Relaxed structures from a DFT study of interstitial Si near the interface of Si4O5N2 on Si(001)

They can include metastable forms and reference structures, such as a clean host or a free molecule. Learned potentials proposed many of the starting structures, and made any amorphous part.

A periodic cell (H6N22O54Si155, charge +1, net moment 1 μB), relaxed in r2SCAN:
237
Lattice="11.5491 0 0 0 11.5491 0 -0.5436 -0.5228 28.8671" pbc="T T T"
O 10.918 7.295 0.171
O 3.308 11.329 0.32
O 0.4 11.355 0.297
Si 10.306 11.42 0.495
Si 9.301 3.844 0.561
O 5.147 6.025 0.586
Si 4.573 7.537 0.647
Si 4.949 11.254 0.619
Si 2.199 3.559 0.657
Si 5.198 3.281 0.824
Si 9.471 7.451 1.006
Si 2.272 7.591 1.007
Si 1.85 11.355 1.115
Si 9.563 1.791 1.804
O 5.551 8.071 1.839
Si 5.472 5.237 2.028
Si 1.794 5.53 2.015
Si 9.554 9.584 1.955
Si 5.487 1.455 2.132
Si 1.84 1.828 2.231
Si 9.382 5.516 2.222
Si 5.535 9.664 2.278
Si 1.819 9.425 2.371
Si 7.585 1.723 3.252
Si 11.353 1.863 3.404
Si 7.39 5.607 3.403
Si 11.405 5.562 3.42
Si 7.617 9.656 3.379
Si 3.65 5.565 3.497
Si 11.34 9.46 3.506
Si 3.699 1.726 3.626
Si 3.689 9.571 3.731
Si 7.492 3.653 4.717
Si 7.497 7.613 4.689
Si 7.581 -0.062 4.807
Si 11.354 7.502 4.801
Si 11.361 11.453 4.774
Si 3.698 3.691 4.905
Si 11.376 3.707 4.851
Si 3.698 7.517 4.863
Si 3.64 11.451 5.045
Si 9.405 3.706 6.145
Si 9.403 7.536 6.12
Si 1.665 -0.108 6.244
Si 9.473 -0.101 6.18
Si 1.745 3.688 6.225
Si 5.644 3.679 6.202
Si 1.734 7.538 6.174
Si 5.641 7.561 6.17
Si 5.658 11.432 6.211
Si 5.648 5.633 7.537
Si 9.409 5.633 7.522
Si 1.704 9.479 7.52
Si 5.618 9.486 7.537
Si 9.438 9.482 7.492
Si 1.721 1.788 7.601
Si 5.625 1.775 7.58
Si 9.445 1.803 7.553
Si 1.742 5.634 7.564
Si 3.68 1.765 8.905
Si 7.532 1.771 8.934
Si 11.354 1.796 8.935
Si 3.699 5.639 8.898
Si 7.529 5.639 8.938
Si 11.344 5.633 8.901
Si 3.647 9.502 8.851
Si 7.535 9.495 8.897
Si 11.349 9.491 8.882
Si 3.686 3.688 10.248
Si 3.657 7.604 10.232
Si 11.353 7.587 10.241
Si 3.659 -0.16 10.259
Si 7.527 -0.154 10.305
Si 11.352 -0.146 10.275
Si -0.181 3.707 10.279
Si 7.523 3.695 10.268
Si 7.531 7.592 10.272
Si 1.744 -0.139 11.628
Si 5.563 -0.141 11.643
Si 1.769 3.676 11.616
Si 5.597 3.698 11.619
Si 9.437 3.659 11.611
Si 1.729 7.551 11.604
Si 9.46 7.615 11.623
Si 5.575 7.662 11.598
Si 9.454 -0.146 11.672
Si 9.482 5.626 12.841
Si 5.544 5.706 12.847
Si 1.74 5.603 12.949
Si 1.729 1.767 13.028
Si 5.579 1.768 13.006
Si 9.438 1.77 13.04
Si 1.747 9.478 12.976
Si 5.679 9.539 13.09
Si 9.457 9.504 13.068
Si 7.521 5.779 14.045
Si -0.213 5.455 14.256
Si 3.683 5.676 14.287
Si -0.19 1.73 14.418
Si 7.488 1.729 14.387
Si 3.667 1.837 14.386
Si -0.135 9.433 14.404
Si 3.675 9.478 14.38
Si 7.584 9.63 14.536
Si 7.345 3.863 15.293
Si -0.105 7.377 15.546
Si 7.559 7.547 15.596
Si 3.621 3.81 15.744
Si -0.174 -0.203 15.797
Si 3.774 -0.04 15.839
Si -0.269 3.616 15.827
Si 3.779 7.427 15.938
Si 7.646 -0.01 16.067
Si 2.412 9.419 16.414
Si 9.076 3.859 16.769
Si 5.638 4.432 16.806
Si 9.509 7.08 16.8
H 1.704 1.792 17.028
Si 1.661 6.773 16.978
Si 5.843 6.781 16.977
Si 1.732 0.288 17.053
Si 1.706 4.299 17.073
Si 5.624 -0.057 17.35
N 9.317 5.424 17.433
Si 9.703 -0.04 17.496
O 8.313 2.757 17.794
O 5.391 10.094 18.23
O 1.386 7.652 18.342
O 6.041 3.937 18.351
N 9.794 7.63 18.431
O 10.266 1.118 18.542
N 5.668 1.33 18.451
O 6.319 6.952 18.53
O 9.496 10.225 18.465
Si 6.914 2.592 18.629
O 1.994 3.688 18.571
Si 9.729 6.002 18.975
Si 1.858 -0.065 19.388
Si 9.401 8.931 19.439
O 11.163 5.447 19.486
N 3.574 -0.128 19.614
O 3.431 8.633 19.593
Si 4.441 9.912 19.571
Si 1.827 8.324 19.75
Si 4.553 1.299 19.816
Si 7.163 7.05 19.919
N 1.058 1.471 19.977
N 7.813 8.658 20.024
N 1.194 9.961 20.042
Si 10.878 1.313 20.058
O 7.413 2.313 20.13
Si 1.937 3.023 20.059
N 8.506 5.912 20.142
N 3.499 2.504 20.585
O 7.571 -0.312 20.806
O 1.37 7.093 20.782
O 10.386 9.009 20.776
O 5.426 9.689 20.828
O 10.613 -0.028 20.909
O 10.152 2.49 20.907
Si 0.457 5.686 20.865
O 1.339 4.276 20.996
H 6.155 6.824 20.953
Si 7.032 9.735 21.087
Si -0.087 10.177 21.19
Si 7.062 1.17 21.255
N 5.381 1.135 21.362
Si 9.019 5.631 21.758
H 2.919 0.504 22.099
Si 3.895 1.597 22.097
N 10.75 5.845 22.055
O 8.614 4.141 22.233
Si 9.26 2.666 22.28
O 8.014 1.632 22.473
O 8.101 6.693 22.563
O 7.336 9.267 22.617
O 0.573 10.367 22.664
Si 7.237 7.813 23.335
O 5.648 7.432 23.371
O 10.193 2.458 23.569
O 3.955 2.047 23.659
Si 10.962 6.154 23.743
H 1.2 4.662 23.786
O 10.806 7.741 24.081
Si 1.021 10.889 24.168
N 0.866 5.455 24.32
O 3.232 8.096 24.336
O 2.526 -0.068 24.376
H 7.079 4.372 24.351
O 9.642 5.528 24.468
O 0.061 0.554 24.612
Si 4.711 7.516 24.691
Si 3.588 1.039 24.93
Si 10.502 1.673 24.946
N 7.842 7.747 24.934
N 0.882 9.486 25.127
N 7.108 4.952 25.177
Si 8.384 6.082 25.334
O 4.926 0.276 25.425
O 4.601 6.031 25.375
Si 10.909 8.757 25.35
O 9.795 9.92 25.428
Si 2.202 8.505 25.544
O 9.221 0.93 25.601
N 5.383 8.624 25.823
O 11.029 2.788 25.977
Si 1.354 5.551 25.976
Si 7.064 8.836 26.044
N 7.28 10.557 26.024
O 3.031 1.951 26.143
Si 5.731 5.148 26.172
O 1.812 7.081 26.215
Si 8.907 11.022 26.239
O 2.48 4.471 26.403
Si 5.943 -0.075 26.658
O 10.882 7.919 26.728
O 2.963 9.386 26.654
N 5.098 3.674 26.796
Si 3.405 3.289 27.02
N 0.009 5.259 27.019
N 8.872 6.156 26.956
Si 4.457 9.108 27.172
O 6.503 1.303 27.305
Si -0.389 3.618 27.351
O 6.292 6.041 27.42
Si 10.462 6.514 27.434
O 7.456 8.387 27.562
O 9.232 11.018 27.832
Si 6.082 2.756 27.928
N 5.105 10.545 27.881
Si 7.625 6.8 27.956
O 0.722 2.831 28.209
O 4.378 7.896 28.221
O 9.884 3.588 28.307
O 7.427 3.46 28.483
H 1.208 7.316 28.521
N 3.192 2.986 28.734

A periodic cell (H6N22O54Si155, charge +2), relaxed in r2SCAN:
237
Lattice="11.5491 0 0 0 11.5491 0 -0.5436 -0.5228 28.8671" pbc="T T T"
O 10.91 7.299 0.179
O 3.304 11.328 0.315
O 0.396 11.353 0.291
Si 10.302 11.423 0.487
Si 2.194 3.552 0.643
Si 9.292 3.847 0.585
O 5.149 6.026 0.588
Si 4.944 11.251 0.621
Si 4.571 7.537 0.653
Si 5.204 3.282 0.83
Si 9.462 7.452 1.014
Si 2.269 7.599 1.007
Si 1.846 11.355 1.11
Si 9.557 1.79 1.808
O 5.548 8.074 1.843
Si 5.468 5.241 2.033
Si 1.784 5.531 1.999
Si 9.546 9.591 1.954
Si 5.486 1.455 2.135
Si 1.833 1.829 2.224
Si 9.365 5.522 2.237
Si 5.53 9.667 2.284
Si 1.817 9.432 2.376
Si 7.581 1.729 3.258
Si 11.35 1.867 3.402
Si 7.378 5.621 3.417
Si 11.402 5.571 3.411
Si 7.612 9.668 3.386
Si 3.637 5.571 3.488
Si 11.334 9.47 3.506
Si 3.694 1.733 3.621
Si 3.686 9.581 3.738
Si 7.492 3.663 4.722
Si 7.492 7.626 4.698
Si 11.359 -0.086 4.777
Si 7.577 -0.05 4.817
Si 11.378 3.718 4.84
Si 11.353 7.51 4.796
Si 3.692 3.701 4.896
Si 3.693 7.522 4.86
Si 3.64 -0.084 5.052
Si 9.416 3.722 6.139
Si 9.406 7.546 6.12
Si 1.663 -0.093 6.247
Si 5.657 -0.095 6.226
Si 9.473 -0.085 6.188
Si 1.742 3.702 6.218
Si 5.635 3.696 6.193
Si 1.731 7.551 6.171
Si 5.634 7.572 6.173
Si 5.644 5.641 7.537
Si 9.42 5.644 7.522
Si 1.707 9.492 7.52
Si 5.614 9.497 7.539
Si 9.445 9.491 7.49
Si 1.72 1.81 7.6
Si 5.622 1.812 7.587
Si 9.456 1.828 7.554
Si 1.742 5.646 7.56
Si 3.672 1.799 8.912
Si 7.541 1.823 8.927
Si 11.362 1.817 8.945
Si 7.534 5.638 8.926
Si 3.692 5.656 8.899
Si 11.353 5.654 8.908
Si 3.646 9.521 8.855
Si 7.541 9.499 8.887
Si 11.355 9.509 8.884
Si 7.529 -0.118 10.245
Si 3.656 7.618 10.234
Si -0.174 -0.129 10.28
Si 3.664 -0.131 10.252
Si -0.175 3.732 10.291
Si 3.675 3.72 10.267
Si 7.536 3.729 10.306
Si -0.176 7.611 10.251
Si 7.532 7.579 10.254
Si 1.768 -0.118 11.649
Si 5.594 -0.119 11.592
Si 9.435 -0.102 11.615
Si 1.756 3.706 11.65
Si 5.588 3.713 11.638
Si 1.741 7.602 11.636
Si 9.461 7.615 11.603
Si 5.584 7.656 11.579
Si 9.469 3.697 11.657
Si 5.505 5.72 12.871
Si 9.529 5.676 12.91
Si 1.747 1.79 13.049
Si 5.578 1.759 12.991
Si 9.444 1.77 13.039
Si 1.742 5.652 12.98
Si 1.804 9.518 13.033
Si 9.392 9.541 12.971
Si 5.661 9.558 13.005
Si 7.512 5.782 14.028
Si -0.225 9.566 14.254
Si -0.189 1.717 14.424
Si 3.69 1.807 14.401
Si 7.484 1.751 14.369
Si -0.16 5.511 14.387
Si 3.645 5.694 14.356
Si 3.791 9.543 14.409
Si 7.554 9.679 14.47
Si 7.337 3.883 15.297
Si -0.074 7.609 15.512
Si 7.498 7.59 15.528
Si 3.654 3.775 15.729
Si -0.223 -0.226 15.82
Si 3.713 -0.094 15.806
Si -0.291 3.593 15.842
Si 3.894 7.578 15.793
Si 7.588 0.011 16.036
Si 9.414 7.06 16.711
Si 1.938 8.381 16.724
Si 9.061 3.867 16.771
Si 5.631 4.431 16.824
H 1.807 1.767 17.017
Si 1.753 3.264 17.016
Si 5.834 6.782 16.964
Si 1.746 10.822 16.98
Si 5.557 -0.046 17.302
N 9.312 5.478 17.43
Si 9.601 -0.055 17.479
Si -0.291 8.689 17.669
O 8.305 2.789 17.808
O 5.371 10.089 18.2
O 1.215 7.859 18.32
N 5.632 1.333 18.43
O 6.042 3.945 18.373
N 9.869 7.735 18.445
O 10.203 1.087 18.519
O 6.331 6.951 18.512
O 9.213 10.277 18.538
Si 6.893 2.578 18.623
O 1.971 3.695 18.587
Si 9.761 6.012 18.97
Si 1.829 -0.142 19.333
O -0.354 5.488 19.455
O 3.383 8.63 19.473
Si 9.242 9.01 19.55
Si 4.414 9.916 19.52
N 3.542 -0.136 19.577
Si 4.53 1.286 19.805
Si 1.821 8.35 19.838
N 1.043 1.411 19.856
Si 7.109 6.976 19.937
Si 10.858 1.298 20.005
Si 1.923 2.971 20.049
O 7.417 2.256 20.106
N 8.542 5.945 20.117
N 7.708 8.598 20.091
N 1.188 9.937 20.18
N 3.47 2.467 20.596
O 1.405 7.039 20.733
O 7.518 -0.371 20.836
O 10.31 9.051 20.806
O 5.33 9.652 20.822
O 10.584 -0.02 20.887
O 10.179 2.491 20.872
Si 0.466 5.638 20.864
H 6.098 6.646 20.936
O 1.302 4.214 20.99
Si 6.922 9.705 21.137
Si 7.051 1.139 21.249
N 5.368 1.115 21.345
Si -0.136 10.205 21.265
Si 9.033 5.636 21.758
N 10.764 5.851 22.044
H 2.922 0.45 22.096
Si 3.883 1.557 22.101
O 8.63 4.132 22.179
Si 9.276 2.652 22.25
O 8.03 1.615 22.439
O 8.081 6.699 22.517
O 7.246 9.246 22.653
O 0.47 10.415 22.741
O 5.624 7.371 23.374
Si 7.204 7.774 23.352
O 10.203 2.437 23.543
O 3.949 2.021 23.652
H 1.13 4.587 23.84
Si 10.967 6.147 23.75
O 10.821 7.732 24.083
Si 0.995 10.913 24.236
N 0.862 5.435 24.325
O 3.221 8.085 24.336
O 2.514 -0.071 24.384
H 7.079 4.328 24.371
O 9.618 5.524 24.425
O 0.071 0.593 24.704
Si 4.693 7.49 24.703
Si 3.585 1.03 24.941
N 7.836 7.723 24.93
Si 10.469 1.689 24.96
N 7.1 4.94 25.174
N 0.874 9.486 25.152
Si 8.38 6.06 25.34
O 4.921 0.263 25.425
O 4.585 6.012 25.392
Si 10.902 8.753 25.359
O 9.787 9.917 25.411
O 9.181 0.921 25.566
Si 2.199 8.503 25.551
N 5.379 8.606 25.818
O 10.929 2.832 25.987
Si 1.353 5.544 25.987
Si 7.058 8.82 26.042
N 7.271 10.541 26.018
O 3.026 1.949 26.142
Si 5.725 5.132 26.18
O 1.798 7.078 26.209
Si 8.895 11.016 26.23
O 2.48 4.465 26.404
Si 5.939 -0.088 26.662
O 10.866 7.917 26.733
O 2.966 9.381 26.654
N 5.099 3.658 26.798
Si 3.405 3.282 27.026
N 0.011 5.263 27.031
N 8.877 6.137 26.955
Si 4.459 9.097 27.175
O 6.499 1.29 27.305
Si -0.4 3.627 27.372
O 6.295 6.03 27.417
Si 10.46 6.512 27.446
O 7.463 8.372 27.554
O 9.235 11.026 27.817
Si 6.089 2.745 27.932
N 5.106 10.532 27.883
Si 7.627 6.786 27.957
O 0.738 2.818 28.172
O 4.38 7.883 28.218
O 9.919 3.622 28.384
O 7.45 3.443 28.459
H 1.206 7.337 28.522
N 3.196 2.982 28.737

A periodic cell (H6N22O54Si155), relaxed in r2SCAN:
237
Lattice="11.5491 0 0 0 11.5491 0 -0.5436 -0.5228 28.8671" pbc="T T T"
O 10.919 7.295 0.161
O 3.31 11.327 0.32
O 0.403 11.352 0.291
Si 10.308 11.423 0.486
Si 9.302 3.846 0.568
O 5.159 6.026 0.589
Si 4.579 7.536 0.65
Si 4.952 11.255 0.622
Si 2.191 3.563 0.651
Si 5.197 3.288 0.829
Si 9.475 7.45 1.002
Si 2.277 7.588 1.006
Si 1.851 11.352 1.114
Si 9.565 1.789 1.802
O 5.558 8.072 1.838
Si 5.478 5.239 2.036
Si 1.792 5.529 2.016
Si 9.557 9.583 1.951
Si 5.489 1.458 2.131
Si 1.838 1.828 2.225
Si 9.383 5.518 2.225
Si 5.539 9.664 2.283
Si 1.822 9.422 2.369
Si 7.589 1.719 3.255
Si 11.354 1.857 3.404
Si 7.396 5.605 3.413
Si 11.406 5.56 3.423
Si 7.623 9.652 3.383
Si 3.651 5.56 3.498
Si 11.342 9.455 3.505
Si 3.698 1.724 3.622
Si 3.691 9.565 3.732
Si 7.503 3.648 4.725
Si 7.504 7.609 4.699
Si 7.588 -0.067 4.811
Si 11.38 3.702 4.849
Si 11.358 7.499 4.806
Si 11.366 11.446 4.775
Si 3.702 3.685 4.906
Si 3.701 7.511 4.867
Si 3.643 11.446 5.042
Si 9.411 7.53 6.133
Si 9.482 -0.108 6.187
Si 1.747 3.681 6.224
Si 5.65 3.669 6.202
Si 9.419 3.698 6.155
Si 1.738 7.53 6.18
Si 5.645 7.551 6.176
Si 1.67 11.433 6.244
Si 5.661 11.424 6.208
Si 5.655 5.619 7.543
Si 9.424 5.625 7.536
Si 1.715 9.473 7.524
Si 5.623 9.48 7.538
Si 9.45 9.476 7.505
Si 1.726 1.781 7.598
Si 5.63 1.765 7.578
Si 9.46 1.792 7.564
Si 1.748 5.622 7.57
Si 3.683 1.762 8.9
Si 7.538 1.756 8.931
Si 3.703 5.622 8.904
Si 7.538 5.622 8.943
Si 11.359 5.626 8.922
Si 3.657 9.491 8.855
Si 7.541 9.487 8.9
Si 11.367 9.483 8.895
Si 11.372 1.78 8.95
Si 3.671 -0.16 10.25
Si 3.672 7.585 10.232
Si -0.164 -0.161 10.301
Si 7.532 -0.162 10.309
Si -0.167 3.691 10.293
Si 3.683 3.673 10.261
Si 7.519 3.671 10.271
Si -0.159 7.585 10.263
Si 7.535 7.578 10.268
Si 5.565 -0.156 11.637
Si 9.438 3.626 11.604
Si 1.773 3.667 11.645
Si 5.598 3.675 11.629
Si 1.768 7.55 11.636
Si 5.587 7.644 11.595
Si 9.47 7.6 11.607
Si 1.787 -0.156 11.659
Si 9.466 -0.156 11.671
Si 9.476 5.604 12.804
Si 5.533 5.686 12.847
Si 5.569 1.745 13.013
Si 1.756 5.6 12.975
Si 1.841 9.47 13.028
Si 9.448 1.747 13.063
Si 1.758 1.752 13.057
Si 5.612 9.52 13.069
Si 9.458 9.49 13.059
Si 7.534 5.739 14.059
Si -0.27 5.42 14.285
Si 3.698 5.674 14.298
Si -0.106 9.45 14.34
Si -0.169 1.673 14.443
Si 7.479 1.674 14.391
Si 3.685 1.808 14.441
Si 3.727 9.466 14.51
Si 7.539 9.645 14.472
Si 7.374 3.805 15.307
Si -0.063 7.427 15.526
Si 7.549 7.6 15.587
Si 3.637 3.814 15.741
Si -0.194 -0.278 15.833
Si 3.737 -0.107 15.825
Si -0.245 3.559 15.846
Si 9.408 6.03 15.907
Si 3.765 7.476 15.855
Si 7.625 -0.07 16.089
Si 9.075 3.645 16.844
Si 5.659 4.437 16.8
Si 9.641 8.363 16.802
Si 1.742 0.165 17.031
H 1.721 1.664 17.04
Si 5.815 6.799 16.957
Si 1.72 6.883 16.95
Si 1.721 4.364 17.057
Si 5.563 -0.062 17.346
Si 9.675 -0.105 17.529
N 9.243 5.272 17.473
O 8.238 2.573 17.815
O 1.376 7.848 18.241
O 5.332 10.106 18.264
O 6.054 3.941 18.351
O 10.283 1.11 18.522
N 5.6 1.32 18.477
O 1.996 3.709 18.543
O 6.289 7.022 18.513
N 9.742 7.785 18.458
Si 6.841 2.554 18.655
O 9.402 10.354 18.723
Si 9.682 6.12 18.863
Si 1.81 -0.044 19.371
O 11.123 5.575 19.403
O 3.386 8.676 19.603
Si 9.333 8.996 19.602
Si 4.391 9.949 19.603
N 3.516 -0.102 19.666
Si 1.779 8.392 19.707
Si 4.496 1.315 19.843
Si 7.109 7.079 19.916
Si 10.852 1.333 20.045
N 1.029 1.504 19.959
Si 1.901 3.053 20.028
N 8.502 6.003 20.092
N 7.738 8.686 20.121
N 1.131 9.999 20.059
O 7.327 2.342 20.172
N 3.457 2.548 20.597
O 1.339 7.131 20.702
Si 0.413 5.741 20.788
O 7.507 -0.28 20.9
O 10.101 2.516 20.873
O 1.273 4.32 20.933
H 6.103 6.776 20.933
O 10.332 9.056 20.92
O 5.352 9.725 20.884
O 10.608 0.033 20.97
Si 6.949 9.773 21.162
Si -0.108 10.226 21.239
Si 6.995 1.211 21.308
N 5.314 1.161 21.405
Si 9.009 5.685 21.699
N 10.736 5.891 22.014
H 2.817 0.59 22.132
Si 3.829 1.649 22.115
O 8.612 4.195 22.192
Si 9.232 2.706 22.258
O 7.965 1.705 22.503
O 8.092 6.728 22.54
O 7.262 9.302 22.69
O 0.581 10.401 22.699
Si 7.217 7.816 23.342
O 5.635 7.403 23.379
O 10.176 2.474 23.543
O 3.922 2.085 23.685
H 1.241 4.723 23.729
Si 10.954 6.17 23.708
O 10.81 7.754 24.069
Si 1.02 10.914 24.196
H 7.067 4.382 24.338
N 0.853 5.463 24.3
O 3.225 8.099 24.342
O 2.53 -0.059 24.409
O 9.639 5.545 24.449
O 0.064 0.587 24.634
Si 4.702 7.513 24.697
Si 3.586 1.059 24.946
Si 10.48 1.694 24.926
N 7.835 7.744 24.935
N 0.877 9.501 25.146
N 7.105 4.954 25.17
Si 8.384 6.083 25.324
Si 10.905 8.764 25.342
O 4.932 0.299 25.426
O 4.592 6.032 25.389
O 9.789 9.928 25.415
Si 2.195 8.511 25.549
O 9.202 0.935 25.573
N 5.38 8.626 25.822
O 10.984 2.807 25.971
Si 1.345 5.553 25.956
Si 7.061 8.837 26.042
N 7.276 10.559 26.027
O 3.028 1.951 26.172
Si 5.731 5.149 26.172
O 1.8 7.082 26.209
Si 8.904 11.031 26.227
O 2.475 4.475 26.388
Si 5.942 -0.07 26.66
O 10.869 7.925 26.719
O 2.96 9.381 26.664
N 5.097 3.677 26.799
N 8.871 6.152 26.948
Si 3.401 3.301 27.027
N 0.004 5.264 27.004
Si 4.458 9.108 27.175
O 6.503 1.305 27.314
Si -0.396 3.626 27.346
O 6.295 6.039 27.419
Si 10.459 6.517 27.424
O 7.457 8.386 27.559
O 9.242 11.032 27.818
Si 6.081 2.76 27.933
N 5.104 10.546 27.88
Si 7.628 6.798 27.951
O 0.728 2.839 28.188
O 4.385 7.894 28.222
O 9.895 3.603 28.326
O 7.434 3.459 28.479
H 1.215 7.31 28.517
N 3.191 3.004 28.741

A periodic cell (H6N22O54Si155), relaxed in r2SCAN:
237
Lattice="11.5491 0 0 0 11.5491 0 -0.5436 -0.5228 28.8671" pbc="T T T"
O 10.901 7.289 0.182
O 3.303 11.33 0.324
O 0.393 11.354 0.3
Si 10.298 11.411 0.508
Si 9.287 3.84 0.584
O 5.139 6.022 0.594
Si 4.945 11.253 0.624
Si 2.195 3.55 0.65
Si 4.567 7.535 0.658
Si 5.196 3.279 0.825
Si 9.457 7.449 1.019
Si 2.268 7.59 1.017
Si 1.844 11.354 1.118
Si 9.56 1.786 1.815
O 5.554 8.071 1.841
Si 5.467 5.234 2.036
Si 1.792 5.524 2.015
Si 9.553 9.582 1.969
Si 5.491 1.455 2.135
Si 1.839 1.827 2.232
Si 9.367 5.516 2.239
Si 5.537 9.665 2.282
Si 1.821 9.428 2.377
Si 7.587 1.723 3.262
Si 11.357 1.863 3.408
Si 7.382 5.61 3.421
Si 11.404 5.562 3.421
Si 7.617 9.661 3.389
Si 3.647 5.565 3.502
Si 11.345 9.462 3.514
Si 3.702 1.729 3.626
Si 3.693 9.576 3.735
Si 7.503 3.654 4.73
Si 7.504 7.62 4.699
Si 7.59 -0.058 4.819
Si 11.367 7.504 4.804
Si 11.373 11.456 4.781
Si 3.707 3.692 4.909
Si 11.388 3.708 4.852
Si 3.707 7.522 4.865
Si 3.651 -0.092 5.05
Si 9.419 7.545 6.123
Si 5.668 -0.107 6.221
Si 9.488 -0.095 6.188
Si 1.756 3.692 6.228
Si 5.654 3.682 6.208
Si 9.426 3.708 6.151
Si 1.746 7.546 6.178
Si 5.649 7.572 6.175
Si 1.678 -0.101 6.25
Si 5.669 5.641 7.534
Si 9.442 5.641 7.518
Si 1.724 9.487 7.528
Si 5.633 9.496 7.546
Si 9.462 9.49 7.5
Si 1.739 1.795 7.608
Si 5.642 1.785 7.592
Si 9.471 1.807 7.563
Si 1.764 5.64 7.565
Si 3.696 1.777 8.917
Si 7.558 1.783 8.938
Si 7.562 5.648 8.919
Si 11.373 5.648 8.908
Si 3.723 5.652 8.894
Si 3.666 9.515 8.862
Si 7.559 9.507 8.899
Si 11.374 9.5 8.895
Si -0.168 1.799 8.953
Si 3.715 3.709 10.248
Si 3.688 7.61 10.234
Si -0.153 -0.143 10.3
Si 3.685 -0.146 10.274
Si 7.552 -0.139 10.307
Si -0.15 3.721 10.283
Si 7.559 3.717 10.258
Si -0.151 7.598 10.257
Si 7.565 7.591 10.254
Si 5.596 -0.144 11.647
Si 1.8 3.706 11.618
Si 5.638 3.721 11.604
Si 9.468 3.686 11.613
Si 1.775 7.574 11.63
Si 9.487 7.624 11.614
Si 5.62 7.66 11.576
Si 1.788 -0.144 11.671
Si 9.482 -0.129 11.674
Si 5.556 5.716 12.845
Si 9.509 5.651 12.855
Si 1.794 1.8 13.022
Si 5.633 1.795 12.977
Si 9.468 1.796 13.038
Si 1.769 5.624 12.97
Si 1.838 9.476 13.044
Si 5.672 9.515 13.066
Si 9.481 9.513 13.054
Si 7.533 5.792 14.041
Si -0.192 5.537 14.286
Si 3.709 5.694 14.314
Si 7.524 1.737 14.39
Si -0.139 1.845 14.392
Si 3.742 1.862 14.368
Si -0.11 9.465 14.366
Si 3.768 9.419 14.455
Si 7.592 9.634 14.502
Si 7.348 3.877 15.289
Si 3.937 -0.107 15.629
Si -0.092 7.46 15.604
Si 7.541 7.562 15.59
Si -0.124 -0.115 15.684
Si 3.63 3.813 15.738
Si -0.259 3.685 15.84
Si 3.745 7.489 15.892
Si 7.724 -0.022 16.061
Si 1.983 0.122 16.761
Si 9.069 3.892 16.771
Si 5.631 4.451 16.799
Si 9.485 7.122 16.799
Si 5.792 6.804 16.949
Si 1.716 6.854 16.987
Si 1.719 4.367 17.058
Si 5.649 -0.059 17.293
H 2.065 1.502 17.349
N 9.313 5.461 17.434
Si 9.78 -0.091 17.57
Si 0.517 10.217 17.743
O 8.283 2.8 17.788
O 5.343 10.113 18.196
N 5.629 1.331 18.402
O 6.012 3.945 18.352
O 1.446 7.561 18.445
N 9.725 7.678 18.444
O 6.285 6.957 18.511
O 9.162 10.29 18.544
O 10.141 1.169 18.581
Si 6.882 2.593 18.605
O 1.943 3.711 18.555
Si 9.702 6.042 18.978
Si 1.709 -0.11 19.439
N 3.461 -0.122 19.519
O 11.137 5.495 19.502
Si 9.282 8.953 19.465
Si 4.388 9.935 19.527
O 3.462 8.6 19.578
Si 4.481 1.292 19.742
Si 1.886 8.241 19.849
Si 7.097 7.013 19.916
N 1.009 1.484 19.958
Si 1.892 3.021 20.028
Si 10.834 1.303 20.057
O 7.377 2.284 20.106
N 8.476 5.908 20.142
N 7.722 8.619 20.09
N 1.273 9.84 20.273
N 3.454 2.501 20.547
O 10.307 9.007 20.783
O 5.35 9.758 20.818
O 7.541 -0.333 20.86
O 10.639 -0.067 20.877
O 10.108 2.45 20.949
Si 0.433 5.662 20.885
H 6.088 6.726 20.937
O 1.41 7.018 20.879
O 1.284 4.239 21.001
Si 6.947 9.731 21.112
Si 7.003 1.157 21.233
Si -0.132 10.118 21.249
N 5.317 1.107 21.294
Si 8.987 5.626 21.754
Si 3.846 1.577 22.042
H 2.855 0.495 22.059
N 10.718 5.833 22.069
O 8.58 4.14 22.246
Si 9.194 2.649 22.296
O 7.917 1.65 22.475
O 8.071 6.685 22.572
O 7.233 9.259 22.65
O 0.427 10.366 22.756
Si 7.191 7.793 23.342
O 5.609 7.383 23.387
O 3.93 2.012 23.614
O 10.115 2.422 23.594
H 1.215 4.688 23.778
Si 10.938 6.143 23.751
O 10.791 7.732 24.096
Si 0.968 10.895 24.217
N 0.843 5.447 24.334
O 2.487 -0.075 24.372
H 7.056 4.371 24.356
O 3.2 8.086 24.354
O 9.623 5.521 24.489
O 0.044 0.575 24.699
Si 4.677 7.499 24.706
Si 3.565 1.03 24.903
N 7.812 7.735 24.939
Si 10.45 1.673 24.98
N 7.086 4.948 25.185
N 0.855 9.485 25.172
Si 8.362 6.077 25.343
O 4.897 0.263 25.415
O 4.57 6.021 25.404
Si 10.884 8.748 25.365
O 9.767 9.91 25.437
O 9.177 0.919 25.636
Si 2.177 8.501 25.567
N 5.357 8.614 25.827
O 10.948 2.81 26
Si 1.336 5.546 25.986
Si 7.037 8.823 26.046
N 7.253 10.544 26.028
O 3.021 1.956 26.114
Si 5.713 5.141 26.184
O 1.792 7.075 26.235
Si 8.878 11.004 26.257
O 2.464 4.467 26.413
Si 5.915 -0.083 26.649
O 10.855 7.914 26.744
O 2.944 9.381 26.672
N 5.087 3.664 26.799
Si 3.394 3.278 27.014
N -0.005 5.26 27.033
N 8.852 6.149 26.968
Si 4.441 9.102 27.181
O 6.477 1.294 27.294
Si -0.407 3.623 27.372
O 6.277 6.029 27.434
Si 10.441 6.508 27.447
O 7.431 8.378 27.566
O 9.208 10.988 27.848
Si 6.076 2.748 27.927
N 5.089 10.541 27.881
Si 7.607 6.794 27.967
O 0.724 2.823 28.194
O 4.369 7.889 28.228
O 9.902 3.615 28.373
O 7.438 3.435 28.466
H 1.201 7.317 28.532
N 3.189 2.97 28.729
